First-principles data

- In2TeSeH2 (space group P-6m2): PET-OMat-S (machine-learned potential) bulk elastic modulus 42 GPa
- Cs-Rb-Li-Bi compound CsRbLi4Bi2 (space group Pmm2): GGA-PBEsol bulk elastic modulus 15 GPa
- InAl2P2Bi (space group Cm): r²SCAN bulk elastic modulus 66 GPa
- Z-phase TaCrN (space group P4/nmm): GGA-PBEsol bulk elastic modulus 324 GPa